HfO2 (Pca21), C on O's site next to Si on Hf's site, charge +1, spin 1/2, on the O site with 4 Hf at a mean 2.18 Å, about C1 symmetry, nucleus: Hf with 6 O at 1.99 to 2.28 Å and 1 C at 2.35 Å, 2.35 Å from the atom with the most spin by PBEsol on HSE06 geometries (remark: the electron may be partly the host's own; the isotropic part lacks core polarization) => isotropic ¹⁷⁷Hf hyperfine coupling a -8.07 MHz, axial ¹⁷⁷Hf hyperfine coupling b (A∥ = a + 2b) -0.61 MHz